We ran DFT (PBEsol) on Zn substituting for Al in Hf3Rh2CuGaAl2 in Cm (1 in 6) (remark: doubtful: the average over energy may be far from the value at the Fermi level itself, and can even change the other way) and found that its DOS within ~0.4 eV of E<sub>F</sub> is 0.395 states/eV per atom.

We ran r²SCAN+SOC on a neutral Kr interstitial in Au4In in C2/m (30-atom cell) and found that its DOS within ~0.4 eV of E<sub>F</sub> is 0.257 states/eV per atom.

We ran r²SCAN+D3(BJ)-ATM on a neutral indium vacancy defect (12-fold site) in Rh<sub>2</sub>In<sub>5</sub> in C2/m (28-atom cell) and found that its DOS within ~0.4 eV of E<sub>F</sub> is 0.293 states/eV per atom.

We ran DFT (PBEsol) on neutral tellurium on the selenium site in Y<sub>8</sub>SiTe<sub>3</sub>Se<sub>3</sub> in R-3m (30-atom cell) and found that its DOS within ~0.4 eV of E<sub>F</sub> is 0.464 states/eV per atom.

We ran r²SCAN+SOC on Hf<sub>4</sub>ZrS<sub>8</sub>Te<sub>2</sub> in P3m1 and found that its DOS within ~0.4 eV of E<sub>F</sub> is 0.213 states/eV per atom.

When nitrogen substituting for tellurium in A15 Nb<sub>3</sub>Te (1 in 8) is calculated with DFT (r2SCAN), the DOS within ~0.4 eV of E<sub>F</sub> is 0.515 states/eV per atom.

We ran DFT (PBEsol) on Zn<sub>2</sub>Al<sub>7</sub> in P-31m (remark: doubtful) and found that its DOS within ~0.4 eV of E<sub>F</sub> is 0.337 states/eV per atom.

When HfZr<sub>4</sub>TiN<sub>6</sub> in Pm is calculated with hybrid DFT (HSE06), the DOS within ~0.4 eV of E<sub>F</sub> is 0.290 states/eV per atom.